DFT results

PBEsol run on CdHgZnTe3 (P1, no. 1) (remark: doubtful: the gap is so narrow that the bands may be inverted) finished: electron effective mass m* = 0.03 m_0
r2SCAN run on theta-Al2Cu, neutral Cu vacancy, 24 atoms per supercell finished: mean outward displacement of first-shell atoms from the defect site = -0.049 Å, maximum atomic displacement in the host lattice = 0.077 Å
r2SCAN run on YCI (C2/m), sheet, 2 layers finished: E_vac − E_F = 4.4 eV
BLYP run on ordered In0.5Ga0.25Al0.25N (010) (Cm, no. 8), slab thickness = 5.0 Å finished: conduction band minimum below the vacuum level = 4.3 eV
PBE run on HfSnO4 (Cmmm, no. 65), neutral O vacancy (next to 2 Hf and 1 Sn), 24 atoms per supercell finished: mean outward displacement of first-shell atoms from the defect site = -0.118 Å, maximum atomic displacement in the host lattice = 0.666 Å
PBE run on Cs2Na2PBr (P4mm, no. 99), Pb incorporated on the Na sublattice, 25% Pb doping finished: mean dopant–neighbour distance over the 2 closest atoms = 2.731 Å, atomic volume change ΔΩ/Ω_0 = 24.47 %
r2SCAN run on HfZrNbN3 (I4mm) (remark: doubtful: it includes the strain energy of another functional's geometry) finished: formation energy = -1.7 eV atom⁻¹
LDA run on Hg2SSe (P3m1), (11-20) surface, 4.3 Å film (remark: doubtful: it includes the strain energy of another functional's geometry) finished: surface energy = 0.2 J/m^2
MACE-MPA-0 (machine-learned potential) run on ordered Sn0.25Ge0.125Si0.625 (R3m, no. 160) finished: Hill shear modulus = 31.02 GPa, VRH Young's modulus = 81.42 GPa, C11 = 116.3 GPa, C12 = 51.56 GPa, C13 = 46.42 GPa, C33 = 128.9 GPa
PBEsol run on rutile-type ruthenium(IV) oxide finished: formation energy = -1.2 eV atom⁻¹ [measured: formation enthalpy = -72.8 kcal/mol (298 K)]
PW91 run on SiSn (F-43m), neutral Si vacancy, 32-atom cell, Si-rich (remark: doubtful: it includes the strain energy of another functional's geometry) finished: defect formation enthalpy ΔH_f = 1.4 eV
PBEsol run on Au2O3 (Fdd2), (010) surface, 9.6 Å film finished: conduction band minimum below the vacuum level = 6.4 eV